Calculated properties

Sr3Au4Cu2 (space group C2/m), (001) surface, 8.4 Å film by DFT (r2SCAN) → average nearest-neighbor distance 2.743 angstrom, separation of the film's two opposite outermost atomic planes 6.178 angstrom, shortest interatomic contact 2.523 angstrom